Ni₆RhIr [P6̄m2] | r2SCAN | formation energy: 0.03 eV per atom
MoMn₂Pt₉ [P4/mmm] | r2SCAN | sizes of spin moments (with spin-orbit coupling, Mo): 0.67 μB | sizes of spin moments (with spin-orbit coupling, Mn): 4.14 μB | net spin moment (with spin-orbit coupling): 10.70 μB per formula unit
SrRhAl₅ [P4/mmm] | r2SCAN | interband ε2 (3 eV): 12 | interband ε2 (5 eV): 8.1
Cs₃SbF₈ [P6₃mc] | r2SCAN | electron density of states mass: 1.2 m_e | effective density of conduction states at 300 K: 3.1e+19 per cm³ | distance to the next conduction band: 0.39 eV | hole mass: 15 m_e | hole density of states mass: 15 m_e | effective density of valence states at 300 K: 1.4e+21 per cm³
KAgRu₂O₈ [C2/m] | r2SCAN | magnetisation: 0.13 T | spin polarisation at Fermi level: 100 %
Pd2CuGe [Cmcm] | r2SCAN | resistivity times mean free path along worst axis: 12.1 ×10⁻¹⁶ Ω m²
MgGaBi₂ [P4/mmm] | r²SCAN+rVV10 | unscreened plasma energy of free electrons: 8.03 eV | least unscreened plasma energy over polarisations: 7.58 eV | lowest plasmon: 13.22 eV | plasmonic quality −ε1/ε2 at 633 nm: 0.48 | sunlight absorbed by an opaque piece: 25 % | daylight through a 10 nm film: 17 %
CsPb(BF₄)₃ [Cm] | r2SCAN | nearest neighbours (B–F): 1.36 Å | nearest neighbours (Pb–F): 2.52 Å | nearest neighbours (Cs–F): 3.04 Å
La3RuPd2 [P4/mmm] | r2SCAN | states at the Fermi level per eV per atom of its element (La 5d): 0.50 | states at the Fermi level per eV per atom of its element (La 4f): 0.056 | states at the Fermi level per eV per atom of its element (Ru 4d): 0.41 | states at the Fermi level per eV per atom of its element (Pd 4d): 0.11
VCrNi6 [Amm2] | r2SCAN | site moments (V): -0.31 μB | site moments (Cr): 2.52 μB
RbAgBiBr₆ [C2] | r²SCAN+rVV10 | electrons per atom (filled shells, Bi 6p): 2.0 | electrons per atom (filled shells, Br 4p): 5.4 | band centre from the valence band top (filled shells, Br 4p): -1.66 eV
Ce6Ru2Hg [C2/m] | r2SCAN | mean Bader charge (Ce): 0.72 e | mean Bader charge (Ru): -1.33 e | mean Bader charge (Hg): -1.64 e
LaZrPd₂Sb₂ [P3̄m1], 121Sb Mössbauer resonance | r2SCAN | isomer shift against InSb (Sb): 1.87 mm/s | quadrupole coupling (Sb): 0.90 mm/s | field gradient Vzz (Sb): -2.06 ×10²¹ V/m² | field gradient's asymmetry (Sb): 0.21
Sc₄FeIr₃ [I4/mmm] | r2SCAN | states at Fermi level with spin-orbit coupling: 0.24 per eV per atom | cohesive energy with spin-orbit coupling: 5.81 eV/atom
Tl₂ScInI₆ [R3] | r²SCAN+rVV10 | field gradient Vzz (Sc): 0.085 ×10²¹ V/m² | field gradient's asymmetry (Sc): 0.00 | quadrupole coupling size (Sc): 0.455 MHz | highest NQR line (Sc): 0.097 MHz | field gradient Vzz (In): 1.76 ×10²¹ V/m² | field gradient's asymmetry (In): 0.00
LiCdMnCl₆ [P4₂nm] | r²SCAN+U | electrons per atom (filled shells, Cd 4d): 10 | band centre from the valence band top (filled shells, Cd 4d): -6.85 eV | electrons per atom (filled shells, Mn 3d): 5.0 | band centre from the valence band top (filled shells, Mn 3d): -3.63 eV | electrons per atom (filled shells, Cl 3p): 5.6 | band centre from the valence band top (filled shells, Cl 3p): -1.78 eV